Calculated properties

crystal & space group & case & theory & remark & E_seg per S atom (bulk → relaxed cleavage surface, negative values weaken cohesion) [eV] & relative change in relaxed cleavage energy compared with the pristine crystal [%] \\
\hline
Mo & Im-3m & cleavage through a sheet of S on Mo sites in the (100) plane, 2.52 S per nm² or 1 per 4 primitive cells of the plane, neutral cell, cut between atomic planes 1.58 Å apart & r2SCAN meta-GGA & this method missed its lab check; r2SCAN probably overstates the clean faces' magnetism & -3.08 & -18.2 \\